First-principles data

Task: estimate the DFT (PBE) result for the (100) surface of MgCd4Te5 in Imm2 (4.7 Å film).
Answer: calculated smallest direct gap 2.082 eV

Task: estimate the DFT (LDA) result for a two-dimensional structure of HfSSe in P2/m (1L).
Answer: ionization energy 5.91 eV

Task: estimate the DFT (r2SCAN) result for Cl substituting for P (site 3 of 3) in Sr2Cu6P5 in Fmmm (1 in 10).
Answer: density of states within about 0.4 eV of the Fermi level 0.271 states/eV per atom

Q: What does PW91 give for a neutral C-on-Si antisite defect (next to 4 Ge) in CGe<sub>5</sub>Si<sub>2</sub> in P3m1 ((0001) biaxial strain ε = -0.5% (indexed on the ordered crystal's axes), 32 atoms per cell)?
A: The density of states within about 0.4 eV of the Fermi level is 0.122 states/eV per atom.

Task: estimate the DFT (r2SCAN) result for a MoN<sub>2</sub>Ti<sub>3</sub>(010) slab in Imm2 (4.1 Å thick).
Answer: work function 3.29 eV

Q: What does revPBE+D3(BJ) give for the (100) surface of InGa2Al2As5 in I-4m2 (8.1 Å film)?
A: The electron affinity is 3.80 eV.

Q: What does DFT (r2SCAN) give for a Cu<sub>3</sub>Sn(0001) slab in P6<sub>3</sub>/mmc (6.4 Å thick)?
A: The surface energy is 1.07 J/m2.

Q: What does PET-OMAD-S (machine-learned potential) give for a neutral interstitial H atom in NZr in P6<sub>3</sub>/mmc (Zr-rich chemical potentials, 36 atoms per supercell, biaxial ε<sub>∥</sub> = +0.8% in (0001))?
A: The formation energy is 0.47 eV.

Task: estimate the vdW-DF2 result for a rutile O<sub>2</sub>V(001) slab (7.1 Å thick).
Answer: net magnetic moment 0.20 μB/atom

Q: What does DFT (PBE) give for ordered Mo<sub>0.5</sub>W<sub>0.5</sub>O<sub>3</sub> in P4mm (remark: doubtful: the gap is so narrow that the bands may be inverted)?
A: The mean electron effective mass is 0.23 m_e.

Task: estimate the SevenNet-0 (machine-learned potential) result for ordered CrSe<sub>0.5</sub>Te<sub>0.5</sub> in P4mm (remark: doubtful: it includes the strain energy of another functional's geometry).
Answer: formation energy -0.22 eV/atom

Q: What does hybrid DFT (HSE06) give for a (001)-oriented film of Br<sub>2</sub>Ca (film thickness ~11 Å)?
A: The calculated smallest direct gap is 5.226 eV.

Q: What does DFT (PBEsol) give for B<sub>3</sub>LiMg<sub>4</sub>N<sub>6</sub> in Im-3m?
A: The volume is 10.3 Å³/atom.

Task: estimate the rev-vdW-DF2 result for a two-dimensional structure of OS<sub>2</sub>Sb<sub>2</sub> in C2/m (1L).
Answer: electron affinity 3.71 eV

Task: estimate the r2SCAN+D3(BJ) result for ordered WTiS<sub>2.5</sub>Te<sub>1.5</sub> in Cm.
Answer: density of states within about 0.4 eV of the Fermi level 0.488 states/eV per atom

Q: What does r2SCAN+rVV10 give for an ordered Sn<sub>0.5</sub>Ge<sub>0.5</sub>Se<sub>0.5</sub>Te<sub>0.5</sub>(11-20) slab in R3m (8.3 Å thick)?
A: The calculated band gap is 0.73 eV.